With DFT (r2SCAN), we obtain for a Zn atom (bonded to 4 O; 3.74 Å from the defect) at an O vacancy (charge +2; the missing O was bonded to 2 Ga and 1 Zn; nearest metals Ga at 1.8 Å, Zn at 2.4 Å, Ga at 2.5 Å, Ga at 3.2 Å and Ga at 3.5 Å) in amorphous Ga-Zn oxide (Ga:Zn = 5:1) (remark: not checked against measurements; a learned potential made the glass; without the cell's charged background, about 0.2 eV higher per unit of positive charge; with the core hole its sign may differ) an initial-state ΔBE(Zn 1s) vs. the Zn mean in the defect-free film of -0.09 eV and a defect-induced initial-state shift in the Zn 1s binding energy of the same atom of 0.15 eV. Calculations on a Zn atom (bonded to 4 O; 3.69 Å from the defect) at an O vacancy holding two H (charge +2; as one H on metal and a hydroxyl; the missing O was bonded to 2 In and 2 Zn; nearest metals Zn at 1.9 Å, In at 2.4 Å, Zn at 2.7 Å, In at 2.7 Å and Zn at 3.1 Å) in amorphous In-Zn oxide (In:Zn = 1:2) with DFT (r2SCAN) (remark: not checked against measurements; a learned potential made the glass; without the cell's charged background, about 0.2 eV higher per unit of positive charge; with the core hole its sign may differ) yield an initial-state ΔBE(Zn 1s) vs. the Zn mean in the defect-free film of -0.14 eV and a defect-induced initial-state shift in the Zn 1s binding energy of the same atom of -0.12 eV. Calculations on a Zn atom (bonded to 5 O; 3.83 Å from the defect) at interstitial H (charge -1; as a hydroxyl; nearest metals Ga at 2.4 Å, Zn at 2.4 Å, In at 2.7 Å, Ga at 3.0 Å and Ga at 3.0 Å) in amorphous 1:3:2 indium-gallium-zinc oxide with DFT (r2SCAN) (remark: not checked against measurements; a learned potential made the glass; metals trap two of the electrons, and in HSE06 such forms are almost never as stable as charge +1; without the cell's charged background, about 0.2 eV higher per unit of positive charge; with the core hole its sign may differ) yield an initial-state ΔBE(Zn 1s) vs. the Zn mean in the defect-free film of 0.21 eV and a defect-induced initial-state shift in the Zn 1s binding energy of the same atom of 0.07 eV. With DFT (r2SCAN), we obtain for a Zn atom (neighbours O at 1.98, 2.00 and 2.01 Å; H at 1.63 Å; nearest metal Ga at 2.77 Å; 1.63 Å from the defect) at interstitial H (charge -1; as H on metal; nearest metals Zn at 1.6 Å, Ga at 1.8 Å, Ga at 2.9 Å, Zn at 3.1 Å and Zn at 3.2 Å) in gallium zinc oxide (amorphous, 2 Ga per 1 Zn) (remark: not checked against measurements; a learned potential made the glass; usually not the lowest form at this charge; without the cell's charged background, about 0.2 eV higher per unit of positive charge; with the core hole its sign may differ) an initial-state ΔBE(Zn 1s) vs. the Zn mean in the defect-free film of 0.27 eV and a defect-induced initial-state shift in the Zn 1s binding energy of the same atom of 0.51 eV. Calculations on a Zn atom (bonded to 4 O; 2.33 Å from the defect) at interstitial H (charge +1; as a hydroxyl; nearest metals Zn at 2.3 Å, Zn at 2.4 Å, Ga at 2.5 Å, Zn at 2.6 Å and Ga at 2.7 Å) in amorphous 1:3:6 indium-gallium-zinc oxide with DFT (r2SCAN) (remark: not checked against measurements; a learned potential made the glass; without the cell's charged background, about 0.2 eV higher per unit of positive charge; with the core hole its sign may differ) yield an initial-state ΔBE(Zn 1s) vs. the Zn mean in the defect-free film of 0.26 eV and a defect-induced initial-state shift in the Zn 1s binding energy of the same atom of 0.16 eV. With DFT (r2SCAN), we obtain for a Zn atom (bonded to 4 O; 3.84 Å from the defect) at an O vacancy (charge 0; the missing O was bonded to 3 In and 1 Zn; nearest metals In at 2.1 Å, Zn at 2.1 Å, In at 2.1 Å, In at 2.4 Å and In at 3.8 Å) in amorphous In-Zn oxide (In:Zn = 5:1) (remark: not checked against measurements; a learned potential made the glass; it may ionize in a larger cell; with the core hole its sign may differ) an initial-state ΔBE(Zn 1s) vs. the Zn mean in the defect-free film of 0.36 eV and a defect-induced initial-state shift in the Zn 1s binding energy of the same atom of 0.12 eV. With DFT (r2SCAN), we obtain for a Zn atom (bonded to 4 O; 3.08 Å from the defect) at interstitial H (charge +1; as a hydroxyl; nearest metals Ga at 2.3 Å, In at 2.5 Å, In at 2.5 Å, Ga at 2.6 Å and Ga at 2.8 Å) in amorphous 1:4:1 indium-gallium-zinc oxide (remark: not checked against measurements; a learned potential made the glass; without the cell's charged background, about 0.2 eV higher per unit of positive charge; with the core hole its sign may differ) an initial-state ΔBE(Zn 1s) vs. the Zn mean in the defect-free film of 0.07 eV and a defect-induced initial-state shift in the Zn 1s binding energy of the same atom of 0.19 eV. Calculations on a Zn atom (bonded to 4 O; 2.59 Å from the defect) at an O vacancy with one H 4.1 Å away (charge -1; as H on metal; the missing O was bonded to 1 In and 3 Zn; the metals nearest to the vacant site are In at 1.4 Å, Zn at 1.8 Å, Zn at 2.1 Å, Zn at 2.7 Å and Zn at 3.3 Å) in indium zinc oxide (amorphous, 1 In per 3 Zn) with DFT (r2SCAN) (remark: not checked against measurements; a learned potential made the glass; it may ionize in a larger cell; metals trap two of the electrons, and in HSE06 such forms are almost never as stable as charge +1; without the cell's charged background, about 0.2 eV higher per unit of positive charge; with the core hole its sign may differ) yield an initial-state ΔBE(Zn 1s) vs. the Zn mean in the defect-free film of -0.28 eV and a defect-induced initial-state shift in the Zn 1s binding energy of the same atom of -0.36 eV. Calculations on a Zn atom (bonded to 4 O; 3.92 Å from the defect) at an O vacancy holding one H (charge +1; as H on metal; the missing O was bonded to 1 Ga and 3 Zn; nearest metals Zn at 1.9 Å, Ga at 2.0 Å, Zn at 2.0 Å, Zn at 2.4 Å and Zn at 3.1 Å) in amorphous Ga-Zn oxide (Ga:Zn = 1:5) with DFT (r2SCAN) (remark: not checked against measurements; a learned potential made the glass; without the cell's charged background, about 0.2 eV higher per unit of positive charge; with the core hole its sign may differ) yield an initial-state ΔBE(Zn 1s) vs. the Zn mean in the defect-free film of -0.69 eV and a defect-induced initial-state shift in the Zn 1s binding energy of the same atom of -0.45 eV. Calculations on a Zn atom (neighbours O at 1.92, 1.99, 2.06 and 2.27 Å; nearest metal Ga at 2.84 Å; 2.79 Å from the defect) at interstitial H (charge +1; as a hydroxyl; nearest metals Zn at 2.3 Å, Zn at 2.5 Å, Ga at 2.6 Å, Zn at 2.8 Å and Ga at 2.9 Å) in gallium zinc oxide (amorphous, 1 Ga per 2 Zn) with DFT (r2SCAN) (remark: not checked against measurements; a learned potential made the glass; includes a lasting rearrangement of the glass; without the cell's charged background, about 0.2 eV higher per unit of positive charge; with the core hole its sign may differ) yield an initial-state ΔBE(Zn 1s) vs. the Zn mean in the defect-free film of 0.36 eV and a defect-induced initial-state shift in the Zn 1s binding energy of the same atom of -0.60 eV. Calculations on a Zn atom (bonded to 4 O; 3.93 Å from the defect) at interstitial H (charge +1; as a hydroxyl; nearest metals Zn at 2.3 Å, Ga at 2.6 Å, Ga at 2.7 Å, In at 2.9 Å and Zn at 2.9 Å) in amorphous 1:1:4 indium-gallium-zinc oxide with DFT (r2SCAN) (remark: not checked against measurements; a learned potential made the glass; without the cell's charged background, about 0.2 eV higher per unit of positive charge; with the core hole its sign may differ) yield an initial-state ΔBE(Zn 1s) vs. the Zn mean in the defect-free film of -0.32 eV and a defect-induced initial-state shift in the Zn 1s binding energy of the same atom of 0.04 eV. Calculations on a Zn atom (bonded to 5 O; 2.75 Å from the defect) at interstitial H (charge +1; as a hydroxyl; nearest metals Ga at 2.6 Å, Ga at 2.6 Å, In at 2.7 Å, Zn at 2.8 Å and Ga at 2.8 Å) in amorphous 2:3:1 indium-gallium-zinc oxide with DFT (r2SCAN) (remark: not checked against measurements; a learned potential made the glass; includes a lasting rearrangement of the glass; without the cell's charged background, about 0.2 eV higher per unit of positive charge; with the core hole its sign may differ) yield an initial-state ΔBE(Zn 1s) vs. the Zn mean in the defect-free film of 0.12 eV and a defect-induced initial-state shift in the Zn 1s binding energy of the same atom of 0.30 eV.